{"compound": "TaRhNi₄", "space_group": "F4̄3m, No. 216", "system": "neutral tantalum on the nickel site (Ta_Ni), 24-atom supercell, referenced to the pure elements", "method": "MACE-MPA-0 (machine-learned potential)", "ΔEf [eV]": 0.24}
{"compound": "Mo₄Cr", "space_group": "I4/m, No. 87", "method": "PET-OMat-S (machine-learned potential)", "average volume per atom [Å^3/atom]": 15.0}
{"compound": "In₈Te₄Se₃S", "space_group": "Pm, No. 6", "system": "neutral missing indium atom (v_In) (site 6 of 8), 32-atom supercell, referenced to the pure elements", "method": "DFT (LDA)", "remark": "doubtful: it includes the strain energy of another functional's geometry", "ΔEf [eV]": 3.06}
{"compound": "Ba2AlSiP", "space_group": "P21/m", "system": "(010) surface, 13.0 Å film", "method": "hybrid DFT (HSE06)", "E_surf [J/m²]": 0.73}
{"compound": "Sc₈InS₄", "space_group": "I4/m, No. 87", "system": "(101)-oriented surface, film thickness 3.4 Å", "method": "DFT (r2SCAN)", "D(E) averaged from about 0.2 eV below to about 0.2 eV above EF [states/eV per atom]": 1.268}
{"compound": "GaAl₃N₃Sb", "space_group": "P3m1, No. 156", "system": "sheet, 2-layer-thick film", "method": "rVV10", "remark": "doubtful", "D(E) averaged from about 0.2 eV below to about 0.2 eV above EF [states/eV per atom]": 0.203}
{"compound": "Ag₂CdSiSSe₃", "space_group": "Cm, No. 8", "system": "(010)-oriented surface, film thickness 8.2 Å", "method": "DFT (r2SCAN)", "EA [eV]": 4.36}
{"compound": "YCu₄As₂", "space_group": "P4₂/mnm, No. 136", "system": "(001)-oriented surface, film thickness 9.7 Å", "method": "DFT-PBEsol", "work function Φ [eV]": 4.18}
{"compound": "CrMnFeGa", "space_group": "F4̄3m, No. 216", "system": "neutral chromium on the manganese site (Cr_Mn), cell size N_atoms = 32", "method": "DFT (r2SCAN)", "remark": "doubtful", "D(E) averaged from about 0.4 eV below to about 0.4 eV above EF [states/eV per atom]": 0.923, "near-EF spin polarization [%]": -21.76, "net spin magnetisation per cell [μ_B]": 20.97, "maximum local spin moment [μ_B]": 2.891}
{"compound": "Ta₅W", "space_group": "P4/mmm, No. 123", "system": "(110)-oriented surface, film thickness 9.2 Å", "method": "HISS", "work function Φ [eV]": 5.06}
{"compound": "1T-vanadium diselenide", "space_group": "P3̄m1, No. 164", "method": "HSE06+D3(BJ)", "maximum local spin moment [μ_B]": 1.345}
{"compound": "Pt₈PdAl₂", "space_group": "C2/m, No. 12", "system": "(001)-oriented surface, film thickness 17.8 Å", "method": "DFT (r2SCAN)", "E_surf [J/m²]": 1.93}